Calculations on ordered Sn₀.₇₅Ge₁.₂₅SiC (Cm) with PET-OMat-S (machine-learned potential) yield an atomic volume of 17 Å^3/atom.